Relaxed structures from a DFT study of an adatom of Si on free-standing monolayer InSe

They can include metastable forms and reference structures, such as a clean host or a free molecule. Learned potentials proposed many of the starting structures, and made any amorphous part.

A slab (In72Se72Si, charge -1, net moment 1 μB), relaxed in HSE06:
145
Lattice="24.2335 0 0 -12.1167 20.9868 0 0 0 21" pbc="T T F"
Se 10.1 5.827 6.747
Se 8.08 9.324 6.745
Se 12.123 9.324 6.742
Se 6.058 12.826 6.746
Se 10.101 12.825 6.745
Se 14.14 12.825 6.747
Se 4.023 2.338 6.803
Se 8.078 2.33 6.76
Se 12.124 2.328 6.752
Se 16.171 2.329 6.768
Se 20.23 2.329 6.83
Se -2 5.801 6.831
Se 2.014 5.815 6.799
Se 6.053 5.825 6.769
Se 14.147 5.826 6.751
Se 18.193 5.819 6.776
Se -4.029 9.316 6.768
Se 0.003 9.306 6.797
Se 4.038 9.326 6.762
Se 16.165 9.321 6.751
Se -6.052 12.821 6.752
Se -2.016 12.819 6.764
Se 2.019 12.821 6.763
Se -8.076 16.324 6.761
Se -4.041 16.326 6.762
Se 0.001 16.322 6.761
Se 4.043 16.325 6.763
Se 8.079 16.325 6.761
Se 12.118 16.331 6.769
Se -10.111 19.832 6.803
Se -6.075 19.831 6.789
Se -2.023 19.822 6.762
Se 2.026 19.821 6.764
Se 6.078 19.829 6.797
Se 10.107 19.833 6.798
Se 0.025 2.318 6.958
In 8.071 0.003 8.023
In 12.118 -0.001 8.011
In 16.163 0.001 8.028
In 6.051 3.488 8.028
In 10.1 3.494 8.004
In 14.146 3.493 8.007
In 18.194 3.487 8.04
In -4.02 6.984 8.041
In 4.027 6.99 8.026
In 8.076 6.991 8.003
In 12.122 6.991 7.997
In 16.17 6.988 8.009
In -6.049 10.488 8.007
In -2.016 10.486 8.028
In 2.023 10.487 8.026
In 6.06 10.492 8.001
In 10.101 10.492 7.994
In 14.143 10.491 7.997
In -8.074 13.992 8.004
In -4.037 13.991 8.011
In 0.001 13.989 8.015
In 4.042 13.989 8.009
In 8.08 13.99 8.001
In 12.12 13.996 8.004
In -10.093 17.501 8.028
In -6.064 17.493 8.023
In -2.021 17.49 8.014
In 2.022 17.489 8.014
In 6.065 17.489 8.026
In 10.096 17.503 8.026
In 4.016 0.014 8.064
In 20.221 -0.002 8.08
In 0.015 6.973 8.081
In -2.011 3.493 8.183
In 2.065 3.526 8.193
In 12.115 20.934 8.192
In 8.075 0.004 10.821
In 12.114 -0.001 10.81
In 16.151 -0.001 10.826
In 6.07 3.491 10.825
In 10.106 3.495 10.801
In 14.136 3.494 10.804
In 18.172 3.487 10.836
In -4.03 7.003 10.837
In 4.043 7.014 10.824
In 8.081 6.994 10.801
In 12.122 6.993 10.795
In 16.164 6.991 10.807
In -6.055 10.496 10.805
In -2.021 10.497 10.826
In 2.026 10.496 10.825
In 6.066 10.501 10.798
In 10.102 10.491 10.792
In 14.141 10.491 10.795
In -8.072 13.986 10.802
In -4.039 13.994 10.81
In 0.001 13.993 10.813
In 4.041 13.99 10.809
In 8.076 13.981 10.798
In 12.12 13.989 10.801
In -10.086 17.484 10.825
In -6.063 17.49 10.822
In -2.021 17.49 10.812
In 2.018 17.488 10.813
In 6.059 17.481 10.824
In 10.084 17.477 10.824
In 4.012 0.016 10.868
In 0.01 6.987 10.887
In 8.089 20.982 10.886
In -2.005 3.487 11.013
In 2.001 3.544 11.012
In 12.064 20.981 11.01
Se 8.087 9.331 12.049
Se 12.121 9.325 12.047
Se 10.099 12.816 12.049
Si 0.046 2.306 12.134
Se 4.119 2.335 12.132
Se 8.111 2.334 12.072
Se 12.12 2.331 12.06
Se 16.13 2.33 12.077
Se 6.076 5.839 12.063
Se 10.107 5.831 12.051
Se 14.135 5.83 12.054
Se 18.167 5.834 12.075
Se -2.046 5.901 12.15
Se 16.155 9.328 12.054
Se -4.05 9.351 12.078
Se 0.002 9.36 12.086
Se 4.063 9.359 12.071
Se -6.056 12.823 12.061
Se -2.02 12.838 12.069
Se 2.021 12.836 12.068
Se 6.061 12.824 12.059
Se 14.14 12.816 12.051
Se -8.064 16.294 12.072
Se -4.035 16.321 12.066
Se -0.002 16.324 12.066
Se 4.03 16.316 12.067
Se 8.062 16.287 12.07
Se 12.117 16.304 12.063
Se -10.061 19.752 12.131
Se -6.048 19.815 12.075
Se -2.016 19.818 12.066
Se 2.008 19.816 12.069
Se 6.03 19.803 12.086
Se 20.117 2.318 12.15
Se 2.069 5.942 12.168
Se 10.024 19.722 12.168
Se -0.402 2.559 14.258

A slab (In72Se72Si, charge -1, net moment 1 μB), relaxed in HSE06:
145
Lattice="24.2335 0 0 -12.1167 20.9868 0 0 0 21" pbc="T T F"
Se 4.016 2.333 7.119
Se 8.064 2.334 7.092
Se 12.112 2.334 7.099
Se 16.155 2.334 7.123
Se 6.043 5.834 7.113
Se 10.084 5.838 7.088
Se 14.133 5.834 7.097
Se 18.191 5.816 7.128
Se -4.02 9.304 7.142
Se 0.011 9.312 7.147
Se 4.042 9.329 7.139
Se 8.068 9.341 7.112
Se 12.109 9.34 7.089
Se 16.171 9.325 7.09
Se -6.034 12.816 7.113
Se -1.994 12.815 7.133
Se 2.042 12.829 7.149
Se 10.086 12.847 7.118
Se 14.159 12.825 7.083
Se -8.067 16.32 7.126
Se -4.016 16.313 7.116
Se 0.034 16.323 7.147
Se -6.046 19.806 7.087
Se -2.008 19.812 7.095
Se 2.041 19.817 7.132
Se -0.022 2.289 7.218
Se -2.02 5.791 7.176
Se 2.009 5.808 7.16
Se 6.074 12.85 7.163
Se 4.075 16.347 7.181
Se 12.122 16.346 7.175
Se 8.108 16.369 7.222
Se -10.114 19.809 7.175
Se 20.2 2.225 7.399
Se 10.085 19.834 7.355
Se 6.155 19.874 7.401
In 10.084 3.503 8.34
In 12.107 7.007 8.338
In 16.159 6.996 8.349
In 14.143 10.496 8.334
In -4.037 20.983 8.339
In 12.12 0 8.354
In 16.132 0.031 8.435
In 2.001 3.468 8.426
In 6.041 3.493 8.358
In 14.131 3.503 8.36
In 18.138 3.506 8.432
In -0.004 6.979 8.414
In 4.03 6.99 8.389
In 8.067 7.003 8.354
In 20.199 6.974 8.413
In -6.049 10.484 8.365
In -2.006 10.484 8.393
In 2.027 10.492 8.397
In 6.061 10.507 8.39
In 10.094 10.513 8.357
In -8.064 13.984 8.363
In -4.021 13.984 8.374
In 0.018 13.989 8.396
In 4.054 14.007 8.418
In 8.097 14.025 8.428
In 12.136 13.987 8.355
In -10.077 17.481 8.43
In -6.043 17.485 8.365
In -2.003 17.49 8.37
In 2.045 17.5 8.418
In -8.065 20.975 8.357
In -1.993 3.489 8.505
In 6.082 17.477 8.51
In 10.137 17.469 8.581
In -12.073 20.971 8.587
In 8.179 20.931 8.799
In 8.082 -0.002 11.136
In 10.073 3.51 11.137
In 12.095 7.014 11.135
In 16.132 7.03 11.147
In 14.141 10.494 11.131
In 12.157 13.965 11.145
In -8.038 20.966 11.148
In 12.078 0.006 11.152
In 16.031 0.041 11.216
In 1.966 3.431 11.225
In 6.034 3.494 11.156
In 14.104 3.519 11.16
In 18.078 3.592 11.212
In 0 6.989 11.213
In 4.024 6.985 11.187
In 8.063 7.006 11.153
In 20.19 6.988 11.215
In -6.051 10.485 11.163
In -2.007 10.488 11.191
In 2.027 10.492 11.194
In 6.063 10.515 11.188
In 10.09 10.518 11.155
In -8.054 13.969 11.163
In -4.019 13.983 11.172
In 0.014 13.987 11.194
In 4.048 13.999 11.217
In 8.112 14.073 11.228
In -10.037 17.453 11.234
In -6.026 17.482 11.165
In -2.006 17.49 11.169
In 2.028 17.5 11.22
In -2.019 3.501 11.296
In 6.062 17.492 11.301
In 10.261 17.69 11.402
In 12.012 20.743 11.409
In 20.127 0.046 11.659
Se 4.049 2.309 12.425
Se 8.069 2.332 12.392
Se 12.08 2.346 12.398
Se 2.019 5.806 12.445
Se 6.06 5.825 12.416
Se 10.086 5.839 12.395
Se 14.108 5.859 12.395
Se -4.037 9.338 12.435
Se 4.048 9.324 12.437
Se 8.085 9.33 12.416
Se 12.114 9.338 12.389
Se 16.145 9.345 12.409
Se -6.033 12.808 12.418
Se -2.008 12.821 12.439
Se 6.081 12.839 12.448
Se 10.125 12.828 12.425
Se 14.171 12.787 12.411
Se -7.993 16.276 12.44
Se -4.009 16.312 12.421
Se -0.004 16.319 12.44
Se -6.008 19.812 12.413
Se -2.037 19.824 12.415
Se -0.021 2.267 12.501
Se 16.082 2.378 12.473
Se 20.076 2.567 12.532
Se -2.017 5.871 12.497
Se 18.116 5.918 12.465
Se 0.011 9.332 12.452
Se 2.024 12.817 12.454
Se 12.244 16.2 12.479
Se 4.01 16.304 12.501
Se 8.129 16.375 12.504
Se -9.93 19.771 12.481
Se 1.918 19.832 12.469
Se 5.803 19.812 12.536
Si 11.02 19.281 13.48
Se 9.094 20.4 13.917

A slab (In72Se72Si, charge -1, net moment 1 μB), relaxed in HSE06:
145
Lattice="24.2335 0 0 -12.1167 20.9868 0 0 0 21" pbc="T T F"
Se 8.059 2.328 7.126
Se 12.109 2.324 7.09
Se 16.146 2.318 7.085
Se 6.064 5.832 7.121
Se 10.106 5.834 7.098
Se 14.153 5.833 7.094
Se 18.199 5.831 7.123
Se 4.027 9.312 7.124
Se 8.086 9.332 7.097
Se 12.134 9.337 7.092
Se 16.172 9.331 7.116
Se -6.061 12.823 7.135
Se -2.029 12.805 7.138
Se 2.004 12.799 7.133
Se 6.048 12.822 7.089
Se 10.109 12.838 7.092
Se 14.147 12.838 7.115
Se -4.061 16.325 7.138
Se -0.023 16.31 7.121
Se 4.019 16.312 7.105
Se 8.061 16.322 7.085
Se 12.13 16.344 7.123
Se -2.05 19.82 7.135
Se 2 19.809 7.106
Se 6.051 19.817 7.121
Se 20.215 2.322 7.182
Se -1.996 5.781 7.227
Se -4.028 9.301 7.16
Se 0.002 9.285 7.172
Se -8.094 16.346 7.159
Se -6.094 19.844 7.174
Se 10.099 19.844 7.178
Se -10.126 19.866 7.228
Se 0.017 2.341 7.356
Se 3.945 2.384 7.403
Se 2.017 5.721 7.398
In 10.097 3.498 8.35
In 14.136 3.493 8.337
In 12.133 7.001 8.342
In 6.058 10.492 8.348
In 10.11 10.505 8.342
In 8.074 13.993 8.336
In 8.056 0.009 8.408
In 12.104 -0.001 8.36
In 6.087 3.529 8.432
In 18.162 3.486 8.36
In -4.02 6.965 8.432
In 4.079 7.003 8.429
In 8.088 7.001 8.359
In 16.176 6.991 8.363
In -6.047 10.487 8.389
In -2.014 10.475 8.409
In 2.017 10.47 8.406
In 14.15 10.502 8.359
In -8.077 14.005 8.389
In -4.044 13.988 8.387
In -0.011 13.979 8.382
In 4.032 13.98 8.359
In 12.122 14.011 8.362
In -10.114 17.521 8.431
In -6.072 17.503 8.41
In -2.036 17.485 8.382
In 2.003 17.479 8.362
In 6.047 17.48 8.358
In 10.081 17.486 8.358
In 4.026 20.981 8.358
In 8.06 20.975 8.429
In -0.023 6.985 8.506
In -8.097 20.971 8.51
In 22.179 3.475 8.591
In 12.08 20.965 8.591
In 1.921 3.441 8.799
In 10.141 3.503 11.147
In 14.135 3.495 11.134
In 12.145 7.008 11.14
In 6.085 10.527 11.146
In 10.122 10.511 11.139
In 8.075 13.99 11.133
In 10.059 17.462 11.148
In 8.074 0.009 11.211
In 12.106 -0.001 11.159
In 6.192 3.539 11.212
In 18.132 3.478 11.15
In -3.986 6.928 11.231
In 8.116 7.017 11.159
In 16.181 6.992 11.162
In 4.143 7.087 11.209
In -6.042 10.482 11.188
In -2.017 10.484 11.209
In 2.025 10.485 11.208
In 14.153 10.504 11.158
In -8.08 14.012 11.187
In -4.043 13.989 11.186
In -0.011 13.983 11.18
In 4.033 13.982 11.157
In 12.126 14.015 11.16
In -6.065 17.496 11.21
In -2.031 17.483 11.181
In 2.001 17.478 11.161
In 6.035 17.464 11.158
In -10.129 17.571 11.231
In 8.013 20.949 11.231
In 4.006 20.978 11.159
In 4.042 0 11.301
In 0.001 6.998 11.296
In 24.076 0.208 11.413
In 22.309 3.257 11.412
In 2.099 3.541 11.656
Se 12.137 2.331 12.409
Se 16.104 2.319 12.412
Se 10.138 5.841 12.397
Se 14.147 5.827 12.394
Se 18.164 5.806 12.431
Se -4.036 9.306 12.446
Se 12.131 9.335 12.399
Se 16.156 9.324 12.421
Se 8.108 9.357 12.396
Se -6.063 12.823 12.434
Se -2.028 12.829 12.444
Se 2.018 12.834 12.428
Se 6.067 12.842 12.407
Se 10.1 12.835 12.394
Se 14.133 12.828 12.42
Se -8.095 16.337 12.446
Se -4.039 16.313 12.444
Se -0.011 16.316 12.428
Se 4.012 16.304 12.412
Se 8.041 16.284 12.41
Se 12.091 16.326 12.429
Se -2.011 19.814 12.43
Se 1.99 19.806 12.413
Se 5.972 19.77 12.435
Se 4.306 2.322 12.531
Se 8.186 2.339 12.464
Se 20.023 2.28 12.481
Se -1.996 5.767 12.507
Se 6.139 5.875 12.47
Se 2.143 6.063 12.526
Se 0 9.37 12.494
Se 4.098 9.414 12.46
Se 9.968 19.698 12.48
Se -6.021 19.799 12.497
Se -10.14 19.872 12.509
Si -0.919 1.804 13.486
Se 1.015 2.916 13.915

A slab (In72Se72Si, charge -2), relaxed in HSE06:
145
Lattice="24.2335 0 0 -12.1167 20.9868 0 0 0 21" pbc="T T F"
Se 8.065 2.331 6.597
Se 12.116 2.329 6.576
Se 16.168 2.331 6.597
Se 6.039 5.819 6.608
Se 10.091 5.827 6.573
Se 14.142 5.827 6.573
Se 18.193 5.818 6.609
Se -4.032 9.316 6.597
Se -0.001 9.295 6.637
Se 4.031 9.317 6.597
Se 8.073 9.323 6.573
Se 12.116 9.327 6.565
Se 16.16 9.323 6.573
Se -6.057 12.826 6.576
Se -2.018 12.817 6.592
Se 2.017 12.817 6.592
Se 6.055 12.826 6.576
Se 10.098 12.831 6.573
Se 14.134 12.831 6.573
Se -8.084 16.334 6.597
Se -4.045 16.328 6.592
Se -0.001 16.323 6.589
Se 4.044 16.328 6.592
Se 8.083 16.334 6.597
Se 12.116 16.344 6.609
Se -6.087 19.837 6.637
Se -2.027 19.823 6.592
Se 2.026 19.823 6.592
Se 6.086 19.837 6.638
Se 3.999 2.334 6.664
Se 20.234 2.335 6.665
Se -2.003 5.793 6.666
Se 2.001 5.794 6.664
Se -10.121 19.854 6.665
Se 10.119 19.854 6.665
Se -0.001 2.331 6.843
In 12.116 0 7.837
In 10.089 3.492 7.83
In 14.143 3.492 7.83
In 8.061 6.986 7.833
In 12.116 6.991 7.818
In 16.171 6.986 7.833
In -6.051 10.489 7.83
In 6.05 10.489 7.83
In 10.093 10.495 7.818
In 14.139 10.495 7.818
In -8.078 14 7.83
In -4.04 13.991 7.837
In -0.001 13.986 7.842
In 4.039 13.991 7.837
In 8.077 14 7.83
In 12.116 14.01 7.833
In -2.024 17.491 7.842
In 2.023 17.491 7.842
In 4.002 0.02 7.937
In 8.064 0.004 7.86
In 16.168 0.004 7.86
In 20.23 0.02 7.937
In 6.025 3.48 7.875
In 18.208 3.48 7.875
In -4.008 6.976 7.875
In -0.001 6.954 7.937
In 4.006 6.976 7.875
In -2.017 10.479 7.86
In 2.016 10.479 7.86
In -10.099 17.526 7.875
In -6.069 17.498 7.86
In 6.068 17.498 7.86
In 10.098 17.526 7.875
In 2.037 3.508 8.122
In 22.196 3.508 8.125
In 12.116 20.967 8.125
In 12.116 -0.001 10.636
In 10.099 3.493 10.627
In 14.133 3.493 10.627
In 8.066 6.989 10.63
In 12.116 6.994 10.616
In 16.166 6.989 10.63
In -6.057 10.497 10.627
In 6.055 10.497 10.627
In 10.095 10.494 10.616
In 14.137 10.494 10.616
In -8.074 13.991 10.627
In -4.039 13.991 10.636
In -0.001 13.99 10.641
In 4.038 13.991 10.636
In 8.072 13.991 10.627
In 12.116 14.003 10.63
In -2.021 17.489 10.64
In 2.02 17.489 10.641
In 4.009 0.017 10.748
In 8.075 0.004 10.658
In 16.158 0.004 10.659
In 20.223 0.017 10.748
In 6.044 3.479 10.671
In 18.189 3.479 10.672
In -4.017 6.992 10.672
In 0 6.961 10.748
In 4.016 6.992 10.671
In -2.022 10.489 10.659
In 2.021 10.489 10.659
In -10.089 17.51 10.671
In -6.064 17.489 10.659
In 6.062 17.489 10.659
In 10.088 17.51 10.672
In 0 0.113 10.975
In -1.922 3.441 10.975
In 1.922 3.442 10.97
Se 8.116 2.335 11.902
Se 12.116 2.332 11.884
Se 16.116 2.335 11.903
Se 6.073 5.838 11.899
Se 10.104 5.833 11.873
Se 14.129 5.833 11.873
Se 18.159 5.838 11.899
Se 8.084 9.331 11.873
Se 12.116 9.327 11.867
Se 16.148 9.331 11.873
Se -4.062 9.359 11.903
Se -0.001 9.365 11.92
Se 4.061 9.359 11.903
Se -6.06 12.824 11.884
Se -2.022 12.838 11.895
Se 2.02 12.837 11.895
Se 6.059 12.824 11.884
Se 10.096 12.817 11.873
Se 14.136 12.817 11.873
Se -8.062 16.287 11.903
Se -4.029 16.315 11.895
Se -0.001 16.323 11.89
Se 4.028 16.315 11.895
Se 8.061 16.287 11.903
Se 12.116 16.305 11.899
Se -6.026 19.802 11.919
Se -2.008 19.815 11.895
Se 2.007 19.816 11.895
Se 6.025 19.802 11.92
Se 4.153 2.316 12.024
Se 20.079 2.316 12.025
Se -2.064 5.937 12.025
Se 2.063 5.936 12.024
Se -10.027 19.728 12.024
Se 10.026 19.729 12.025
Si 0.002 2.333 12.276
Se 0.01 2.337 14.435

A slab (In72Se72Si, charge +2), relaxed in rev-vdW-DF2:
145
Lattice="24.2958 0 0 -12.1479 21.0408 0 0 0 21" pbc="T T F"
Se 0.001 2.407 7.238
Se -8.037 16.33 7.24
Se 8.04 16.331 7.24
Se 12.148 16.344 7.193
Se -10.105 19.882 7.195
Se 10.106 19.882 7.191
Se 8.107 2.343 7.343
Se 12.148 2.34 7.349
Se 16.189 2.343 7.339
Se 4.062 2.365 7.318
Se 20.235 2.365 7.317
Se 6.08 5.848 7.339
Se 10.125 5.843 7.349
Se 14.171 5.844 7.347
Se 18.216 5.848 7.337
Se -2.029 5.865 7.316
Se 2.03 5.864 7.318
Se 8.099 9.345 7.338
Se 12.148 9.342 7.341
Se 16.198 9.345 7.338
Se -4.049 9.352 7.328
Se 0.001 9.358 7.323
Se 4.05 9.352 7.328
Se -6.059 12.845 7.319
Se 6.06 12.845 7.318
Se 10.106 12.835 7.32
Se 14.191 12.835 7.319
Se -2.019 12.856 7.324
Se 2.02 12.856 7.324
Se -4.029 16.36 7.32
Se 0 16.366 7.33
Se 4.03 16.36 7.318
Se -6.043 19.868 7.32
Se -2.019 19.876 7.34
Se 2.019 19.876 7.338
Se 6.045 19.868 7.318
In -0.001 0.04 8.393
In -10.089 17.513 8.392
In 10.09 17.515 8.395
In 4.054 0.003 8.502
In 20.244 0.002 8.501
In 12.149 14.023 8.504
In 8.126 0.014 8.633
In 12.149 0.007 8.639
In 16.171 0.014 8.63
In -2.024 3.537 8.587
In 2.025 3.537 8.589
In 6.099 3.523 8.632
In 10.132 3.512 8.644
In 14.165 3.512 8.642
In 18.197 3.523 8.629
In -4.055 7.023 8.622
In 0 7.03 8.612
In 4.056 7.024 8.623
In 8.104 7.011 8.638
In 12.148 7.004 8.642
In 16.192 7.011 8.637
In -6.068 10.51 8.623
In -2.023 10.521 8.619
In 2.024 10.522 8.619
In 6.069 10.511 8.623
In 10.122 10.491 8.63
In 14.175 10.491 8.63
In -8.072 14.012 8.59
In -4.035 14.02 8.615
In 0.001 14.026 8.62
In 4.036 14.02 8.613
In 8.074 14.013 8.59
In -6.047 17.519 8.591
In -2.013 17.535 8.625
In 2.014 17.535 8.623
In 6.049 17.519 8.589
In -0.002 0.139 11.19
In -10.003 17.461 11.189
In 10.006 17.467 11.192
In 4.212 0.093 11.326
In 20.092 0.091 11.326
In 12.149 13.847 11.328
In 8.134 0.015 11.443
In 12.149 0.005 11.449
In 16.165 0.015 11.44
In -2.031 3.534 11.396
In 2.031 3.535 11.398
In 6.103 3.53 11.442
In 18.194 3.529 11.439
In -4.051 7.021 11.429
In 0 7.025 11.42
In 4.053 7.022 11.431
In 8.103 7.012 11.448
In 16.194 7.011 11.446
In -6.068 10.513 11.431
In -2.022 10.522 11.428
In 2.023 10.522 11.428
In 6.069 10.515 11.43
In 10.119 10.485 11.441
In 14.178 10.484 11.44
In -8.077 14.007 11.4
In -4.039 14.022 11.423
In 0.001 14.025 11.429
In 4.041 14.022 11.421
In 8.08 14.009 11.399
In -6.046 17.526 11.4
In -2.015 17.533 11.433
In 2.018 17.533 11.431
In 6.049 17.526 11.398
In 10.133 3.512 11.453
In 14.165 3.512 11.451
In 12.149 7.004 11.452
Se 12.149 16.48 12.577
Se -10.222 19.814 12.573
Se 10.222 19.817 12.576
Se 0 2.315 12.674
Se 4.036 2.33 12.706
Se 8.099 2.339 12.744
Se 12.149 2.336 12.746
Se 16.199 2.338 12.742
Se 20.26 2.33 12.704
Se -2.021 5.837 12.713
Se 2.021 5.838 12.713
Se 6.067 5.85 12.739
Se 10.122 5.847 12.746
Se 14.175 5.846 12.745
Se 18.229 5.848 12.736
Se 0.001 9.35 12.721
Se -4.046 9.352 12.725
Se 4.047 9.354 12.726
Se 8.092 9.356 12.738
Se 12.148 9.352 12.743
Se 16.204 9.355 12.738
Se -6.077 12.864 12.715
Se -2.025 12.859 12.722
Se 2.027 12.86 12.722
Se 6.079 12.866 12.714
Se 10.125 12.874 12.706
Se 14.172 12.873 12.706
Se -8.119 16.377 12.675
Se -4.056 16.365 12.716
Se 0.002 16.362 12.727
Se 4.059 16.366 12.714
Se 8.121 16.378 12.674
Se -6.087 19.865 12.707
Se -2.023 19.865 12.74
Se 2.027 19.864 12.738
Se 6.089 19.866 12.705
Si 12.157 18.708 13.809

A slab (In72Se72Si, charge +1, net moment 1 μB), relaxed in rev-vdW-DF2:
145
Lattice="24.2958 0 0 -12.1479 21.0408 0 0 0 21" pbc="T T F"
Se 0.017 2.392 7.041
Se 4.097 2.365 7.029
Se 10.056 19.833 7.011
Se -10.068 19.86 7.044
Se 8.127 2.34 7.095
Se 12.163 2.338 7.11
Se 16.202 2.338 7.118
Se 20.239 2.338 7.109
Se 14.182 5.849 7.122
Se 18.225 5.847 7.132
Se -2.029 5.851 7.136
Se 2.034 5.877 7.088
Se 6.09 5.868 7.095
Se 10.138 5.853 7.107
Se -4.051 9.349 7.138
Se -0.005 9.354 7.123
Se 4.051 9.363 7.111
Se 8.106 9.364 7.111
Se 12.156 9.357 7.122
Se 16.202 9.354 7.135
Se -6.077 12.857 7.138
Se -2.031 12.854 7.129
Se 2.017 12.855 7.119
Se 6.069 12.858 7.114
Se 10.126 12.862 7.119
Se 14.176 12.859 7.132
Se -8.095 16.358 7.135
Se -4.049 16.359 7.123
Se -0.006 16.359 7.119
Se 4.036 16.357 7.111
Se 8.08 16.351 7.103
Se 12.144 16.359 7.109
Se -6.04 19.863 7.086
Se -2.013 19.867 7.111
Se 2.022 19.867 7.113
Se 6.053 19.862 7.102
In 12.123 21.028 8.138
In 4.096 0.04 8.317
In 2.081 3.526 8.317
In 8.123 0.007 8.393
In 12.153 0.003 8.405
In 16.185 -0.001 8.405
In -2.021 3.498 8.362
In 6.112 3.529 8.369
In 10.145 3.517 8.396
In 14.177 3.511 8.409
In 18.212 3.511 8.413
In 0.01 7.022 8.405
In 4.068 7.03 8.394
In 8.118 7.027 8.396
In 12.156 7.018 8.41
In 16.196 7.017 8.423
In 20.236 7.02 8.431
In -6.074 10.52 8.43
In -2.026 10.522 8.423
In 2.026 10.522 8.41
In 6.079 10.523 8.406
In 10.129 10.521 8.409
In 14.175 10.517 8.423
In -4.049 14.025 8.423
In -0.004 14.025 8.415
In 4.042 14.022 8.407
In 8.091 14.016 8.406
In 12.147 14.016 8.413
In 16.198 14.015 8.431
In -10.129 17.541 8.362
In -6.061 17.538 8.404
In -2.022 17.533 8.41
In 2.017 17.53 8.407
In 6.056 17.523 8.396
In 10.102 17.521 8.371
In 8.077 21.029 8.371
In 12.01 20.964 10.925
In 4.161 0.098 11.122
In 2.162 3.551 11.122
In 8.124 0.01 11.202
In 12.151 0.002 11.213
In 6.12 3.533 11.182
In 10.144 3.518 11.203
In 14.171 3.51 11.217
In 18.194 3.508 11.222
In 22.15 3.518 11.186
In 0.008 7.007 11.209
In 4.07 7.029 11.203
In 8.119 7.026 11.203
In 12.155 7.018 11.218
In 16.195 7.016 11.231
In 20.237 7.015 11.24
In -6.075 10.52 11.239
In -2.025 10.518 11.231
In 2.023 10.516 11.218
In 6.077 10.52 11.213
In 10.125 10.516 11.217
In 14.173 10.517 11.231
In -4.051 14.028 11.23
In -0.006 14.024 11.222
In 4.039 14.019 11.215
In 8.088 14.015 11.213
In 12.135 14.001 11.222
In 16.193 14.019 11.239
In 14.121 17.421 11.186
In -6.075 17.544 11.208
In -2.029 17.534 11.218
In 2.013 17.529 11.215
In 6.049 17.519 11.203
In 10.082 17.514 11.182
In 4.034 21.037 11.212
In 8.061 21.015 11.182
Se 0.093 2.251 12.338
Se -10.151 19.997 12.335
Se 8.115 2.347 12.488
Se 12.151 2.338 12.506
Se 16.189 2.329 12.513
Se 20.221 2.299 12.513
Se 4.093 2.363 12.502
Se -2.01 5.812 12.509
Se 2.041 5.826 12.484
Se 10.129 5.848 12.502
Se 14.173 5.843 12.515
Se 18.22 5.835 12.524
Se 6.091 5.853 12.488
Se -4.046 9.346 12.529
Se 0.002 9.332 12.511
Se 4.051 9.35 12.506
Se 8.101 9.353 12.506
Se 12.147 9.352 12.515
Se 16.197 9.351 12.526
Se -6.077 12.864 12.529
Se -2.028 12.856 12.519
Se 2.018 12.85 12.511
Se 6.067 12.855 12.507
Se 10.112 12.855 12.513
Se 14.164 12.861 12.524
Se -8.12 16.394 12.509
Se -4.065 16.376 12.51
Se -0.01 16.363 12.51
Se 4.037 16.358 12.506
Se 8.083 16.363 12.496
Se 12.101 16.361 12.514
Se -6.079 19.895 12.484
Se -2.024 19.874 12.506
Se 2.019 19.867 12.507
Se 6.065 19.859 12.496
Se 10.139 19.881 12.452
Si 1.001 0.571 13.989
